- niobium–palladium neutral-atom pair in isolation, lowest electronic state found, spin-unrestricted: scalar-relativistic ωB97M-V (remark: unlike r2SCAN's) 2M_S at R = 0.5 Å 3, 2M_S at R = 0.6 Å 3
- sodium–germanium neutral-atom pair in isolation, lowest electronic state found, spin-unrestricted: scalar-relativistic r2SCAN 2M_S at R = 1 Å 1, 2M_S at R = 1.1 Å 1, 2M_S at R = 1.2 Å 1, 2M_S at R = 1.3 Å 3, 2M_S at R = 1.4 Å 3, 2M_S at R = 1.5 Å 3
- boron–yttrium neutral-atom pair in isolation, lowest electronic state found, spin-unrestricted: scalar-relativistic r2SCAN 2M_S at R = 0.4 Å 0.00, 2M_S at R = 0.45 Å 0.00, 2M_S at R = 0.5 Å 0.00, 2M_S at R = 0.6 Å 0.00, 2M_S at R = 0.7 Å 0.00, 2M_S at R = 0.8 Å 0.00
- hydrogen–tungsten neutral-atom pair in isolation, lowest electronic state found, spin-unrestricted: scalar-relativistic ωB97M-V (remark: unlike r2SCAN's) 2M_S at R = 0.5 Å 3, 2M_S at R = 0.6 Å 3, 2M_S at R = 0.7 Å 3, 2M_S at R = 0.8 Å 3, 2M_S at R = 0.9 Å 3, 2M_S at R = 1 Å 3